Computed values

We ran GGA-PBE on AsMn2SbO6 (R3m) (+3% biaxial strain in the (0001) plane, other dimensions held) (remark: doubtful) and found that its energy relative to the unstrained cell is 17.69 meV/atom.

We ran LAK on Sn<sub>2</sub>SSe (R-3m, no. 166) (-1.5% biaxial strain parallel to (11-20), zero out-of-plane strain) and found that its energy relative to the unstrained cell is 4.446 meV/atom and its mean in-plane stress, positive in tension is -1.764 GPa.

We ran GFN1-xTB (tight binding) on In4AsN3 (P-43m) (-0.75% uniaxial strain along [001]) and found that its energy relative to the unstrained cell is 0.162 meV/atom and its uniaxial stress, positive in tension is -0.347 GPa.

When β-PtO2 (Pnnm) (+1.2% biaxial strain in the (001) plane) is calculated with GGA-PBE, the energy relative to the unstrained cell is 3.090 meV/atom and the mean in-plane stress, positive in tension is 4.016 GPa.

We ran GGA-PBEsol on hexagonal tungsten disilicide (P6<sub>2</sub>22, no. 180) (biaxial ε<sub>∥</sub> = +0.75%, (10-10) plane) and found that its energy relative to the unstrained cell is 2.422 meV/atom and its mean in-plane stress, positive in tension is 3.898 GPa.

When Hf<sub>7</sub>CN<sub>6</sub> (R-3m, no. 166) (biaxial ε<sub>∥</sub> = -2%, (0001) plane) is calculated with PET-OMat-S (machine-learned potential), the energy relative to the unstrained cell is 13.37 meV/atom and the mean in-plane stress, positive in tension is -9.316 GPa.

When ZrMoS<sub>4</sub> (P-6m2, no. 187) ([0001] axis strained by +1.6%, remaining dimensions unchanged) is calculated with PBE+D3(BJ), the energy relative to the unstrained cell is 0.621 meV/atom and the uniaxial stress, positive in tension is 0.794 GPa.

When LiNbO3-type magnesium metasilicate (under uniaxial strain of +3% in the [0001] direction) is calculated with GGA-PBE, the energy relative to the unstrained cell is 7.562 meV/atom and the uniaxial stress, positive in tension is 9.581 GPa.